Computed values

| formula | symmetry | method | density [g/cc] | energy relative to competing phases [meV per atom] |
|---|---|---|---|---|
| LiPb₂TcO₅ | #107 | vdW-DF-cx | 7.17 | 79 |